According to ωB97M-V/SMD//B3LYP-D4, germanium Ge-Ge bond oxidation (aqueous, oxidizer HOCl, cluster model Ge(GeH3)(OH)2-GeH3) (3 further explicit waters, etchant at 1 mol/L, multistep oxidation) (remark: this method missed its lab check) has an electronic energy of the reactant complex relative to the separated reactants of -44.6 kJ/mol, an electronic energy of the first transition state relative to the separated reactants (Ge-O forms and 3 H transfers) of 20.7 kJ/mol, an electronic energy of the intermediate relative to the separated reactants (adduct) of -36.4 kJ/mol, an electronic energy of the second transition state relative to the separated reactants (Ge-O forms, Ge-Ge breaks and O-Cl breaks) of 46.1 kJ/mol and an electronic energy of the product complex relative to the separated reactants of -367.8 kJ/mol. At the ωB97M-V/SMD//B3LYP-D4 level, the aqueous cleavage of the Hf-O bond of Hf(OH)3-OHf(OH)3 (a cluster model of HfO2) by F⁻ (3 further explicit waters, etchant at 1 mol/L, a path on which the metal first binds the new group) (remark: this method missed its lab check; includes the metal's uptake of water; the metal may hold too few waters; forms with a further bridge, which can be much lower, were left out) shows an electronic energy of the reactant complex relative to the separated reactants of -131.5 kJ/mol, an electronic energy of the first transition state relative to the separated reactants (Hf-F forms) of -100.6 kJ/mol, an electronic energy of the intermediate relative to the separated reactants (with the bond whole and a new group other than water on the metal) of -192.1 kJ/mol, an electronic energy of the second transition state relative to the separated reactants (Hf-O breaks) of -139.3 kJ/mol and an electronic energy of the product complex relative to the separated reactants of -142.7 kJ/mol. According to ωB97M-V/SMD//B3LYP-D4, the aqueous oxidation of the Ge-H bond of Ge(GeH3)2(SiH3)-H (a cluster model of SiGe) by peracetic acid (3 further explicit waters, etchant at 1 mol/L, one-step oxidation) (remark: this method missed its lab check) has an electronic energy of the reactant complex relative to the separated reactants of -36.2 kJ/mol and an electronic energy of the product complex relative to the separated reactants of -403.9 kJ/mol. At the ωB97M-V/SMD//B3LYP-D4 level, the aqueous cleavage of the Si-O bond of Si(OH)-O at a corner of the cube Si8O12, whose other corners bear H (a cluster model of SiO2) by water (3 further explicit waters, in pure water, associative path) (remark: this method missed its lab check) shows an electronic energy of the reactant complex relative to the separated reactants of -37.1 kJ/mol, an electronic energy of the first transition state relative to the separated reactants (Si-O forms) of 2.8 kJ/mol, an electronic energy of the intermediate relative to the separated reactants (adduct) of -1.4 kJ/mol, an electronic energy of the second transition state relative to the separated reactants (Si-O breaks and 4 H transfers) of 45.7 kJ/mol and an electronic energy of the product complex relative to the separated reactants of -35.0 kJ/mol. At the ωB97M-V/SMD//B3LYP-D4 level, the aqueous cleavage of the Zr-O bond of Zr(OH)3-OZr(OH)3 (a cluster model of ZrO2) by HCl (3 further explicit waters, etchant at 1 mol/L, its parts already together, a path on which the metal first binds the new group) (remark: this method missed its lab check; includes the metal's uptake of water; the metal may hold too few waters; forms with a further bridge, which can be much lower, were left out) shows an electronic energy of the reactant complex relative to the separated reactants of -178.9 kJ/mol, an electronic energy of the first transition state relative to the separated reactants (Zr-Cl forms) of -160.6 kJ/mol, an electronic energy of the intermediate relative to the separated reactants (with the bond whole and a new group other than water on the metal) of -188.7 kJ/mol, an electronic energy of the second transition state relative to the separated reactants (Zr-O breaks) of -137.3 kJ/mol and an electronic energy of the product complex relative to the separated reactants of -148.5 kJ/mol. At the ωB97M-V/SMD//B3LYP-D4 level, HCl-induced splitting of Si(OSiH3)3-OH (SiO2 model cluster) at its Si–O bond under aqueous conditions (3 further explicit waters, etchant at 1 mol/L, its parts already together, direct path with no adduct) (remark: this method missed its lab check) shows an electronic energy of the reactant complex relative to the separated reactants of -42.4 kJ/mol, an electronic energy of the transition state relative to the separated reactants (Si-Cl forms, Si-O breaks and 2 H transfers) of 22.4 kJ/mol and an electronic energy of the product complex relative to the separated reactants of 0.4 kJ/mol. At the ωB97M-V/SMD//B3LYP-D4 level, the aqueous oxidation of the Si-H bond of Si(OSiH3)(SiH3)2-H (a cluster model of silicon's native oxide) by HO2⁻ (3 further explicit waters, etchant at 1 mol/L, multistep oxidation) (remark: this method missed its lab check) shows an electronic energy of the reactant complex relative to the separated reactants of -28.0 kJ/mol, an electronic energy of the intermediate relative to the separated reactants (adduct) of -72.8 kJ/mol and an electronic energy of the product complex relative to the separated reactants of -505.2 kJ/mol. According to ωB97M-V/SMD//B3LYP-D4, the aqueous cleavage of the Ge-Si bond of Ge(SiH3)(OH)2-SiH3 (a cluster model of SiGe) by F⁻ (2 further explicit waters, etchant at 1 mol/L, associative path) (remark: this method missed its lab check) has an electronic energy of the reactant complex relative to the separated reactants of -51.8 kJ/mol, an electronic energy of the first transition state relative to the separated reactants (Ge-F forms) of -34.9 kJ/mol, an electronic energy of the first intermediate relative to the separated reactants (adduct) of -42.1 kJ/mol, an electronic energy of the second transition state relative to the separated reactants (Ge-Si breaks) of 48.9 kJ/mol, an electronic energy of the second intermediate relative to the separated reactants (with the bond broken and a new group on the center) of 48.3 kJ/mol and an electronic energy of the third transition state relative to the separated reactants (H transfer) of 66.0 kJ/mol. At the ωB97M-V/SMD//B3LYP-D4 level, the aqueous cleavage of the Si-Si bond of Si(OSiH3)2(SiH3)-SiH3 (a cluster model of silicon under its native oxide) by HF (3 further explicit waters, etchant at 1 mol/L, associative path) (remark: this method missed its lab check) shows an electronic energy of the reactant complex relative to the separated reactants of -20.2 kJ/mol, an electronic energy of the first transition state relative to the separated reactants (Si-F forms and 2 H transfers) of -12.2 kJ/mol, an electronic energy of the intermediate relative to the separated reactants (adduct) of -17.9 kJ/mol, an electronic energy of the second transition state relative to the separated reactants (Si-Si breaks and 2 H transfers) of 12.1 kJ/mol and an electronic energy of the product complex relative to the separated reactants of -155.1 kJ/mol. According to ωB97M-V/SMD//B3LYP-D4, Ge-H oxidation of Ge(GeH3)2(OH)-H (Ge cluster model) by CH3COOOH(aq) (3 further explicit waters, etchant at 1 mol/L, one-step oxidation) (remark: this method missed its lab check) has an electronic energy of the reactant complex relative to the separated reactants of -42.1 kJ/mol and an electronic energy of the product complex relative to the separated reactants of -433.9 kJ/mol. According to ωB97M-V/SMD//B3LYP-D4, Si–N bond cleavage in Si(NHSiH3)2F-NHSiH3 (a silicon nitride cluster model) by OH⁻ with N(CH3)4⁺ in aqueous solution (3 further explicit waters, etchant at 1 mol/L, its parts already together, associative path) (remark: this method missed its lab check) has an electronic energy of the reactant complex relative to the separated reactants of -43.1 kJ/mol, an electronic energy of the first transition state relative to the separated reactants (Si-O forms) of -24.6 kJ/mol, an electronic energy of the first intermediate relative to the separated reactants (adduct) of -104.9 kJ/mol, an electronic energy of the second transition state relative to the separated reactants (H transfer) of -67.5 kJ/mol, an electronic energy of the second intermediate relative to the separated reactants (adduct) of -73.7 kJ/mol and an electronic energy of the third transition state relative to the separated reactants (Si-N breaks and H transfer) of -63.0 kJ/mol. According to ωB97M-V/SMD//B3LYP-D4, the aqueous cleavage of the Ti-O bond of Ti(OH)2F-OTi(OH)3 (a cluster model of TiO2) by HF (3 further explicit waters, etchant at 1 mol/L, a path on which the metal first binds the new group) (remark: this method missed its lab check; includes the metal's uptake of water; the metal may hold too few waters; forms with a further bridge, which can be much lower, were left out) has an electronic energy of the reactant complex relative to the separated reactants of -72.6 kJ/mol, an electronic energy of the first transition state relative to the separated reactants (Ti-F forms and H transfer) of -56.7 kJ/mol, an electronic energy of the first intermediate relative to the separated reactants (with the bond whole and a new group other than water on the metal) of -111.1 kJ/mol, an electronic energy of the second transition state relative to the separated reactants (H transfer) of -67.6 kJ/mol, an electronic energy of the second intermediate relative to the separated reactants (with the bond whole and a new group other than water on the metal) of -84.3 kJ/mol and an electronic energy of the third transition state relative to the separated reactants (Ti-O breaks) of -46.5 kJ/mol. According to ωB97M-V/SMD//B3LYP-D4, the reaction SiH(SiH3)(OH)-SiH3 + H3PO4 (Si-Si cleavage, aqueous, Si cluster model) (3 further explicit waters, etchant at 1 mol/L, direct path with no adduct) (remark: this method missed its lab check) has an electronic energy of the reactant complex relative to the separated reactants of -39.3 kJ/mol, an electronic energy of the transition state relative to the separated reactants (Si-O forms, Si-Si breaks and 2 H transfers) of 41.2 kJ/mol and an electronic energy of the product complex relative to the separated reactants of -135.7 kJ/mol. According to ωB97M-V/SMD//B3LYP-D4, Ge-H hydrolysis of GeH(GeH3)2-H by H2O (Ge cluster model, aqueous) (6 further explicit waters, in pure water, direct path with no adduct) (remark: this method missed its lab check) has an electronic energy of the reactant complex relative to the separated reactants of -32.2 kJ/mol, an electronic energy of the transition state relative to the separated reactants (Ge-O forms, Ge-H breaks and H transfer) of 149.4 kJ/mol and an electronic energy of the product complex relative to the separated reactants of -3.3 kJ/mol. At the ωB97M-V/SMD//B3LYP-D4 level, the oxidative attack of H2O2 on the Ge–Si bond of the Ge(SiH3)(OH)2–SiH3 cluster model of SiGe in water (6 further explicit waters, etchant at 1 mol/L, multistep oxidation) (remark: this method missed its lab check) shows an electronic energy of the reactant complex relative to the separated reactants of -51.0 kJ/mol, an electronic energy of the first transition state relative to the separated reactants (Si-O forms and 3 H transfers) of 27.3 kJ/mol, an electronic energy of the first intermediate relative to the separated reactants (with the bond whole) of -26.5 kJ/mol, an electronic energy of the second intermediate relative to the separated reactants (with the bond broken and nothing in its place) of -37.8 kJ/mol, an electronic energy of the third transition state relative to the separated reactants (Ge-O forms, O-O breaks and 2 H transfers) of 20.0 kJ/mol and an electronic energy of the product complex relative to the separated reactants of -500.6 kJ/mol. At the ωB97M-V/SMD//B3LYP-D4 level, hydrolytic Si–O bond cleavage in the tin silicate cluster Si(OH)3-OSn(OH)3 with aqueous H3O⁺ as the acid (3 further explicit waters, etchant at 1 mol/L, associative path) (remark: this method missed its lab check; includes the metal's uptake of water; the metal may hold too few waters; forms with a further bridge, which can be much lower, were left out) shows an electronic energy of the reactant complex relative to the separated reactants of -125.5 kJ/mol, an electronic energy of the first transition state relative to the separated reactants (Si-O forms) of -73.7 kJ/mol, an electronic energy of the first intermediate relative to the separated reactants (adduct) of -77.0 kJ/mol, an electronic energy of the second transition state relative to the separated reactants (H transfer) of -63.2 kJ/mol, an electronic energy of the second intermediate relative to the separated reactants (adduct) of -90.1 kJ/mol and an electronic energy of the third transition state relative to the separated reactants (Si-O breaks) of -82.6 kJ/mol. According to ωB97M-V/SMD//B3LYP-D4, the aqueous cleavage of the Sn-O bond of Sn(OH)3-OSn(OH)3 (a cluster model of SnO2) by water (no further explicit waters, etchant at 1 mol/L, hydrolysis) (remark: this method missed its lab check; includes the metal's uptake of water; the metal may hold too few waters; forms with a further bridge, which can be much lower, were left out) has an electronic energy of the reactant complex relative to the separated reactants of -48.6 kJ/mol, an electronic energy of the transition state relative to the separated reactants (Sn-O breaks) of -18.4 kJ/mol and an electronic energy of the product complex relative to the separated reactants of -23.8 kJ/mol. At the ωB97M-V/SMD//B3LYP-D4 level, the reaction of PO(OH)2-OSi(OH)3 (phosphosilicate glass model cluster) with HF2⁻ in water to break the P–O bond (3 further explicit waters, etchant at 1 mol/L, associative path) (remark: this method missed its lab check) shows an electronic energy of the reactant complex relative to the separated reactants of -91.1 kJ/mol, an electronic energy of the first transition state relative to the separated reactants (P-F forms and H transfer) of 5.4 kJ/mol, an electronic energy of the intermediate relative to the separated reactants (adduct) of -14.1 kJ/mol, an electronic energy of the second transition state relative to the separated reactants (P-O breaks and 3 H transfers) of 5.6 kJ/mol and an electronic energy of the product complex relative to the separated reactants of -94.2 kJ/mol. At the ωB97M-V/SMD//B3LYP-D4 level, the aqueous oxidation of the Ge-Ge bond of GeH(GeH3)F-GeH3 (a cluster model of germanium) by HO2⁻ (3 further explicit waters, etchant at 1 mol/L, multistep oxidation) (remark: this method missed its lab check) shows an electronic energy of the reactant complex relative to the separated reactants of -29.4 kJ/mol, an electronic energy of the intermediate relative to the separated reactants (adduct) of -76.2 kJ/mol, an electronic energy of the second transition state relative to the separated reactants (Ge-O forms, Ge-Ge breaks and O-O breaks) of 15.3 kJ/mol and an electronic energy of the product complex relative to the separated reactants of -443.8 kJ/mol. According to ωB97M-V/SMD//B3LYP-D4, the aqueous cleavage of the W-O bond of WO2(OH)-OWO2OH (a cluster model of WO3) by H2PO4⁻ (3 further explicit waters, etchant at 1 mol/L, a path on which the metal first binds the new group) (remark: this method missed its lab check; includes the metal's uptake of water; the metal may hold too few waters; forms with a further bridge, which can be much lower, were left out) has an electronic energy of the reactant complex relative to the separated reactants of -97.0 kJ/mol, an electronic energy of the first transition state relative to the separated reactants (W-O forms and H transfer) of -90.9 kJ/mol, an electronic energy of the intermediate relative to the separated reactants (with the bond whole and a new group other than water on the metal) of -143.9 kJ/mol, an electronic energy of the second transition state relative to the separated reactants (W-O breaks) of -95.2 kJ/mol and an electronic energy of the product complex relative to the separated reactants of -107.8 kJ/mol. According to ωB97M-V/SMD//B3LYP-D4, the aqueous cleavage of the Si-O bond of Si(CH3)3-OSi(OH)3 (a cluster model of a silylated oxide or low-k film) by water (helped by ethylenediamine) (3 further explicit waters, etchant at 1 mol/L, associative path) (remark: this method missed its lab check) has an electronic energy of the reactant complex relative to the separated reactants of -68.1 kJ/mol, an electronic energy of the first transition state relative to the separated reactants (Si-O forms) of 25.6 kJ/mol, an electronic energy of the intermediate relative to the separated reactants (adduct) of 1.3 kJ/mol, an electronic energy of the second transition state relative to the separated reactants (Si-O breaks) of 3.8 kJ/mol and an electronic energy of the product complex relative to the separated reactants of -52.7 kJ/mol. According to ωB97M-V/SMD//B3LYP-D4, the aqueous cleavage of the Si-Ge bond of Si(OSiH3)(GeH3)2-GeH3 (a cluster model of SiGe under its native oxide) by HF (3 further explicit waters, etchant at 1 mol/L, associative path) (remark: this method missed its lab check) has an electronic energy of the reactant complex relative to the separated reactants of -25.7 kJ/mol, an electronic energy of the first transition state relative to the separated reactants (Si-F forms and 2 H transfers) of 2.0 kJ/mol, an electronic energy of the intermediate relative to the separated reactants (adduct) of -4.5 kJ/mol, an electronic energy of the second transition state relative to the separated reactants (Si-Ge breaks and H transfer) of 20.4 kJ/mol and an electronic energy of the product complex relative to the separated reactants of -102.6 kJ/mol. At the ωB97M-V/SMD//B3LYP-D4 level, the aqueous-phase reaction of H2O with GeH2(OH)-GeH3 (Ge cluster model) that breaks the Ge-Ge bond (3 further explicit waters, in pure water, direct path with no adduct) (remark: this method missed its lab check) shows an electronic energy of the reactant complex relative to the separated reactants of -28.9 kJ/mol, an electronic energy of the first transition state relative to the separated reactants (Ge-O forms, Ge-Ge breaks and H transfer) of 108.5 kJ/mol, an electronic energy of the intermediate relative to the separated reactants (with the bond broken and a new group on the center) of 86.8 kJ/mol, an electronic energy of the second transition state relative to the separated reactants (H transfer) of 94.1 kJ/mol and an electronic energy of the product complex relative to the separated reactants of -26.5 kJ/mol. At the ωB97M-V/SMD//B3LYP-D4 level, the aqueous etch step in which F⁻ breaks the Si-O bond of SiH3-OH (3 further explicit waters, etchant at 1 mol/L, associative path) (remark: this method missed its lab check) shows an electronic energy of the reactant complex relative to the separated reactants of -39.9 kJ/mol, an electronic energy of the first transition state relative to the separated reactants (Si-F forms) of -27.7 kJ/mol, an electronic energy of the intermediate relative to the separated reactants (adduct) of -35.6 kJ/mol and an electronic energy of the product complex relative to the separated reactants of -35.1 kJ/mol. At the ωB97M-V/SMD//B3LYP-D4 level, HF-induced splitting of Si(SiH3)2(OH)-GeH3 (SiGe model cluster) at its Si–Ge bond under aqueous conditions (3 further explicit waters, etchant at 1 mol/L, associative path) (remark: this method missed its lab check) shows an electronic energy of the reactant complex relative to the separated reactants of -33.6 kJ/mol, an electronic energy of the first transition state relative to the separated reactants (Si-F forms and 2 H transfers) of 0.9 kJ/mol, an electronic energy of the first intermediate relative to the separated reactants (adduct) of -8.1 kJ/mol, an electronic energy of the second transition state relative to the separated reactants (Si-Ge breaks) of 17.2 kJ/mol, an electronic energy of the second intermediate relative to the separated reactants (with the bond broken and a new group on the center) of 16.2 kJ/mol and an electronic energy of the third transition state relative to the separated reactants (2 H transfers) of 27.0 kJ/mol. At the ωB97M-V/SMD//B3LYP-D4 level, hydrolytic cleavage of the germanium–silicon bond of the SiGe model compound GeH(GeH3)(SiH3)-SiH3 by H2O in an aqueous medium (3 further explicit waters, in pure water, direct path with no adduct) (remark: this method missed its lab check) shows an electronic energy of the reactant complex relative to the separated reactants of -23.6 kJ/mol, an electronic energy of the first transition state relative to the separated reactants (Ge-O forms and Ge-Si breaks) of 156.1 kJ/mol, an electronic energy of the intermediate relative to the separated reactants (with the bond broken and a new group on the center) of 149.1 kJ/mol, an electronic energy of the second transition state relative to the separated reactants (2 H transfers) of 155.7 kJ/mol and an electronic energy of the product complex relative to the separated reactants of -6.4 kJ/mol. According to ωB97M-V/SMD//B3LYP-D4, Ge-Si bond breaking by OH⁻(aq) in SiGe modeled as a GeH(GeH3)(SiH3)-SiH3 cluster (3 further explicit waters, etchant at 1 mol/L, direct path with no adduct) (remark: this method missed its lab check) has an electronic energy of the reactant complex relative to the separated reactants of -23.7 kJ/mol, an electronic energy of the intermediate relative to the separated reactants (with the bond broken and a new group on the center) of 51.7 kJ/mol, an electronic energy of the second transition state relative to the separated reactants (H transfer) of 75.2 kJ/mol and an electronic energy of the product complex relative to the separated reactants of -16.7 kJ/mol. According to ωB97M-V/SMD//B3LYP-D4, the oxidative attack of H2O2 on the Ge–Si bond of the Ge(GeH3)(SiH3)(OH)–SiH3 cluster model of SiGe in water (3 further explicit waters, etchant at 1 mol/L, multistep oxidation) (remark: this method missed its lab check) has an electronic energy of the reactant complex relative to the separated reactants of -37.3 kJ/mol, an electronic energy of the first transition state relative to the separated reactants (Si-O forms and 2 H transfers) of 25.1 kJ/mol, an electronic energy of the first intermediate relative to the separated reactants (with the bond whole) of -6.7 kJ/mol, an electronic energy of the second intermediate relative to the separated reactants (with the bond broken and nothing in its place) of -18.5 kJ/mol, an electronic energy of the third transition state relative to the separated reactants (Ge-O forms and O-O breaks) of 26.1 kJ/mol and an electronic energy of the product complex relative to the separated reactants of -491.3 kJ/mol. According to ωB97M-V/SMD//B3LYP-D4, the reaction of Ti(OH)3-NH2 (a model cluster for the oxidized titanium nitride surface) with H2O2 in water that breaks the Ti–N bond without O–O cleavage (3 further explicit waters, etchant at 1 mol/L, a path on which the metal first binds the new group) (remark: this method missed its lab check; includes the metal's uptake of water; the metal may hold too few waters) has an electronic energy of the reactant complex relative to the separated reactants of -69.0 kJ/mol, an electronic energy of the first transition state relative to the separated reactants (Ti-O forms) of -64.6 kJ/mol, an electronic energy of the first intermediate relative to the separated reactants (with the bond whole and a new group other than water on the metal) of -71.1 kJ/mol, an electronic energy of the second transition state relative to the separated reactants (H transfer) of -16.7 kJ/mol, an electronic energy of the second intermediate relative to the separated reactants (with the bond whole and a new group other than water on the metal) of -74.2 kJ/mol and an electronic energy of the third transition state relative to the separated reactants (Ti-O forms and H transfer) of -70.8 kJ/mol. At the ωB97M-V/SMD//B3LYP-D4 level, the aqueous cleavage of the Si-O bond of Si(OH)F2-OSiH3 (a cluster model of SiO2) by water (helped by H2SO4) (3 further explicit waters, etchant at 1 mol/L, its parts already together, associative path) (remark: this method missed its lab check) shows an electronic energy of the reactant complex relative to the separated reactants of -43.5 kJ/mol, an electronic energy of the first transition state relative to the separated reactants (Si-O forms) of -15.7 kJ/mol, an electronic energy of the first intermediate relative to the separated reactants (adduct) of -29.2 kJ/mol, an electronic energy of the second transition state relative to the separated reactants (2 H transfers) of -6.2 kJ/mol, an electronic energy of the second intermediate relative to the separated reactants (adduct) of -22.3 kJ/mol and an electronic energy of the third transition state relative to the separated reactants (Si-O breaks) of -18.0 kJ/mol. According to ωB97M-V/SMD//B3LYP-D4, germanium–hydrogen bond cleavage by H3PO4 in aqueous media for germanium modeled as a GeH(GeH3)2–H cluster (3 further explicit waters, etchant at 1 mol/L, direct path with no adduct) (remark: this method missed its lab check) has an electronic energy of the reactant complex relative to the separated reactants of -32.1 kJ/mol, an electronic energy of the transition state relative to the separated reactants (Ge-O forms, Ge-H breaks and 3 H transfers) of 96.6 kJ/mol and an electronic energy of the product complex relative to the separated reactants of -26.5 kJ/mol. At the ωB97M-V/SMD//B3LYP-D4 level, the aqueous cleavage of the Si-Br bond of SiH(SiH3)2-Br (a cluster model of silicon after a halogen's etch) by OH⁻ (3 further explicit waters, etchant at 1 mol/L, direct path with no adduct) (remark: this method missed its lab check) shows an electronic energy of the reactant complex relative to the separated reactants of -23.0 kJ/mol and an electronic energy of the product complex relative to the separated reactants of -168.4 kJ/mol.